Crystal	Space group	System	Functional	Remark	Surface formation energy [J/m2]
FeAl3	P42/mnm	(1 0 1) surface plane, NSP calculation	r2SCAN meta-GGA	may be polar	2.0
GaAsO3	P6322	(0001) surface	r2SCAN meta-GGA	-	0.0
Ca4ScGa2AlO10	P21/c	(0 0 1) surface plane	DFT (PBEsol)	-	1.2
Ti3TaSi4	Pm	(1 1 0) surface plane	r2SCAN meta-GGA	-	1.8
(CO2)2(SO3)	C2	(1 0 1) surface plane	r2SCAN+rVV10	-	0.1
CuMgZnAlS4	I-4	(101) surface	r2SCAN meta-GGA	-	0.7
Ti2Fe4BeAl	P4/mmm	(110) surface	r2SCAN meta-GGA	-	1.9
La5Sc3Ti3O18	P-1	(01-1) surface	r2SCAN meta-GGA	-	1.3
Zr3C	P-3m1	(01-11) surface plane	r2SCAN+rVV10	-	2.1
In2BP3O12	P63/m	(0001) surface	r2SCAN meta-GGA	-	0.8
BaCaSc6Au8Ge8	P3	(0001) surface plane	r2SCAN meta-GGA	-	0.8
Cu2HgZn5Al2Te10	C2	(1 0 1) surface plane	r2SCAN+rVV10	-	0.5
Be2GaPN4	Pmn21	(010) surface	r2SCAN meta-GGA	-	1.3
Ag15MgCd8AlGe7Se32	P1	(0 1 -1) surface plane	r2SCAN meta-GGA	-	0.3
Lu6Zr13N20	R-3m	(0001) surface plane	r2SCAN meta-GGA	-	0.4
pyrochlore Tb2Ge2O7	-	(3 3 1) surface plane	r2SCAN meta-GGA	may be polar	1.6
Sr3Sc2Te2O12	R-3	(21-31) surface plane	r2SCAN meta-GGA	may be polar	1.5
LaPd2Sb2	P4/nmm	(103) surface	r2SCAN meta-GGA	-	0.8
CuIn5S8	F-43m	(1 1 0) surface plane	r2SCAN meta-GGA	-	0.5
Hg3BeSe4	I-42m	(001) surface	r2SCAN+rVV10	-	0.3
BeGaB3O7	Pnna	(1 0 2) surface plane	r2SCAN meta-GGA	-	1.4
Nb7O8	Cmmm	(0 1 0) surface plane	r2SCAN meta-GGA	-	0.6
SrAcAlTiO6	F-43m	(2 1 0) surface plane	r2SCAN meta-GGA	-	1.7
BeV2O4	P21/c	(10-2) surface	r2SCAN+U	-	1.7